{"compound": "ordered MoSe1.75S0.25", "system": "2D form", "method": "MS2", "remark": "doubtful", "ionization energy [eV]": 5.44}
{"compound": "TiNb3C2N2", "space_group": "R3m", "system": "+3% strain along [11-20], no Poisson relaxation", "method": "DFT-PBEsol", "average distance from each atom to its closest neighbor [angstrom]": 2.171, "minimum distance from N to its nearest neighbors [angstrom]": 2.186, "distance from nitrogen to the furthest atom in its first coordination sphere [angstrom]": 2.281}
{"compound": "CaCoNiAs2", "space_group": "I-4m2", "system": "(110) in-plane biaxial strain of -2%", "method": "DFT (LDA)", "magnetic moment per atom [μB per atom]": 0.08}
{"compound": "CaFeSi2O6", "space_group": "C2/c", "method": "DFT-PBEsol", "remark": "doubtful: the gap is so narrow that the bands may be inverted", "harmonic average of the effective mass of holes over crystal directions [mₑ]": 2.931}
{"compound": "α-quartz-type beryllium fluoride", "system": "(0001) in-plane biaxial strain of +0.75%", "method": "DFT-PBEsol", "remark": "without LO-TO splitting", "highest Γ-point phonon frequency [1/cm]": 855}
{"compound": "Nb", "space_group": "Im-3m", "method": "EAM (force field)", "total energy with respect to the face-centered cubic phase [meV atom⁻¹]": -187.0}
{"compound": "Mg4SnGeSi2N8", "space_group": "P1", "system": "+1% uniaxial strain along [001]", "method": "DFT-PBEsol", "distance from nitrogen to the furthest atom in its first coordination sphere [angstrom]": 2.119, "⟨ε_⊥⟩ [%]": -0.334}
{"compound": "aluminium niobate", "space_group": "Pmn21", "method": "DFT-PBEsol", "remark": "doubtful", "harmonic average of the effective mass of holes over crystal directions [mₑ]": 1.135}